First-principles data

Q: What does GGA-PBEsol give for Rh substituting for Ca in CaF2 (space group Fm-3m) (1 in 8)?
A: The net spin moment of the cell is 3 μB and the largest spin moment on one atom is 2.446 μB.

Q: What does GGA-PBEsol give for O_Cl in Hg₃AsS₄Cl (space group P6₃mc) (1 in 4) (remark: doubtful: it relaxed to a cell whose proportions differ from the given one's by over 8%)?
A: The net spin moment of the cell is 0.778 μB and the largest spin moment on one atom is 0.090 μB.

Task: estimate the BLYP result for Ti_Sc (4-fold site) in ZnSc₂O₄ (space group R3m) (1 in 8).
Answer: net spin moment of the cell 1 μB and largest spin moment on one atom 0.591 μB

Q: What does rev-vdW-DF2+U give for Sᵢ⁰ in AlCr₃Mn₂S₈ (space group R3̄m) (28-atom cell)?
A: The net spin moment of the cell is 1.999 μB and the largest spin moment on one atom is 4.494 μB.

Q: What does HSE12 give for Ni_Co⁰ in NiCo₃O₈ (space group R3̄m) (24-atom cell)?
A: The net spin moment of the cell is 5 μB and the largest spin moment on one atom is 1.146 μB.

Q: What does PBEsol+SOC give for O substituting for N in CsC2N2I3 (space group Pmmn) (1 in 8)?
A: The net spin moment of the cell is 0.998 μB, the largest spin moment on one atom is 0.303 μB and the largest orbital moment on one atom, in size is 0.088 μB.

Q: What does GGA-PBEsol give for O substituting for N (next to 5 Al and 1 Ga) in GaAl2N3 (space group P4/nmm) (1 in 24) (remark: doubtful)?
A: The net spin moment of the cell is 0.116 μB and the largest spin moment on one atom is 0.015 μB.

Q: What does GGA-PBEsol give for Ir_Sb (site 1 of 2) in weberite-type calcium pyroantimonate (1 in 8)?
A: The net spin moment of the cell is 2 μB.

Q: What does r²SCAN give for V_Y⁰ (site 3 of 3) in ordered Y₃Ta₀.₅Nb₀.₅O₇ (space group C2/m) (44-atom cell)?
A: The net spin moment of the cell is 3 μB and the largest spin moment on one atom is 0.823 μB.

Task: estimate the GGA-PBEsol result for P_Si in stishovite (silica) (1 in 8) (remark: doubtful).
Answer: net spin moment of the cell 0.500 μB and largest spin moment on one atom 0.157 μB

Task: estimate the LAK result for Lu_Ta in wolframite-type scandium tantalate (25% Lu).
Answer: net spin moment of the cell 2 μB and largest spin moment on one atom 0.556 μB

Task: estimate the GGA-PBEsol result for Ag_Ni in trirutile-type nickel tantalate (1 in 4) (remark: doubtful: the cell isn't fully relaxed).
Answer: net spin moment of the cell 6.531 μB and largest spin moment on one atom 1.586 μB

Task: estimate the HSEsol result for V_S⁰ (site 2 of 3) in a sheet of Nb₂FeS₆ (27-atom cell).
Answer: net spin moment of the cell 7.499 μB and largest spin moment on one atom 3.258 μB

Task: estimate the optB88-vdW result for Cd_Co (site 1 of 2) in Co₃YO₆ (space group C2/m) (1 in 9).
Answer: net spin moment of the cell 1 μB and largest spin moment on one atom 0.114 μB

Task: estimate the r2SCAN+D3(BJ)-ATM result for Al₈IrCu₇O₁₆ (space group C2/m) (close pair).
Answer: net spin moment of the cell 2 μB and largest spin moment on one atom 0.644 μB

Q: What does r²SCAN give for Fe_Cu in delafossite copper aluminum oxide (space group R3̄m) (14.3% Fe)?
A: The net spin moment of the cell is 3 μB and the largest spin moment on one atom is 2.824 μB.